Calculated properties

HfCl4 on Ru(0001)-(1×1)-H with H in fcc hollow sites (molecularly adsorbed at 0.99 per nm²) was studied in r2SCAN+rVV10 (remark: not checked against measurements), where its adsorption energy (negative if bound) equals -0.50 eV.

Al3Zr4 [P6/mmm] was studied in DFT-PBEsol (remark: not checked against measurements), where its product ρλ of resistivity and mean free path (constant mean free path, along a) equals 18.9 ×10⁻¹⁶ Ω m², its product ρλ of resistivity and mean free path (constant mean free path, along c) equals 11.3 ×10⁻¹⁶ Ω m² and its product ρλ of resistivity and mean free path (constant mean free path, averaged over directions) equals 15.4 ×10⁻¹⁶ Ω m².

the gas-phase reaction TaEt5 → TaEt4 + Et was studied in ωB97M(2)//PBE0-D3(BJ), where its bond dissociation enthalpy at 298 K equals 238.8 kJ/mol.

Within PBEsol ΔSCF on r2SCAN+rVV10 geometries, a C atom (in C6H16HfN2; bonded to 2 H, N and C; one of 2 alike) of the adsorbed product of the step N-H* + N-Hf(NEtMe)3* → (N)2Hf(NEtMe)2* + HNEtMe (earlier: Hf(NEtMe)4 binds at N-H and loses NEtMe as HNEtMe) on β-Si3N4 (0001) facet functionalized with NH2 at 6.0/nm² and NH at 6.0/nm² (coverage 0.67 × 10¹⁴ cm⁻²) (remark: not checked against measurements; the product may have lower forms) is found to have a core-level C 1s binding-energy shift (relative to C bonded to 2 H, N and C in gaseous Hf(NEtMe)4) of -1.43 eV.

Within CCSD(T)//ωB97X-D3(BJ), gaseous GeH2(OH)2 (name: dihydroxygermane) (remark: not checked against measurements; the ion is at best metastable) is found to have an adiabatic electron affinity of -0.67 eV and an anion vertical detachment energy of 0.99 eV.

ZrCp(NMe2)3 adsorbed on bare Ir(111) (molecularly adsorbed at 0.98 per nm²) was studied in r2SCAN+rVV10 (remark: at best metastable, as a reacted form is lower in r2SCAN+rVV10), where its shortest bond from adsorbate N to surface Ir equals 2.18 Å, its largest change in Zr-C bond length on adsorption equals 0.146 Å, its largest change in Zr-N bond length on adsorption equals 0.126 Å and its largest change in C-H bond length on adsorption equals 0.023 Å.

Within LAK with a full core hole on r2SCAN geometries, the mean spectrum of 8 random O atoms in amorphous In-Ga-Zn oxide (In:Ga:Zn = 2:1:2) (defect-free, quenched sample 2, 1 eV broadening, energy scale calibrated to ZnO's measured peak) (remark: not checked against measurements; a learned potential made the glass) is found to have a peak cross-section of the O K-edge absorption (1st of 2 peaks) of 0.92 Mb and a peak cross-section of the O K-edge absorption (2nd of 2 peaks) of 0.79 Mb.

An In atom (bonded to 5 O; to 6 O without the defect; 2.34 Å from the defect) at an O vacancy (charge +2; the missing O was bonded to 3 In; nearest metals In at 2.3 Å, In at 2.5 Å, In at 3.0 Å, In at 3.2 Å and In at 3.3 Å) in a-In–Ga–Zn–O with cation ratio In:Ga:Zn = 5:1:6 was studied in DFT-r2SCAN (remark: such values missed their lab check, which had only other elements; a learned potential made the glass; includes a lasting rearrangement of the glass; the sign means little, as η is near 1), where its quadrupole coupling C_Q of ¹¹⁵In equals -267 MHz and its field-gradient asymmetry η equals 0.97.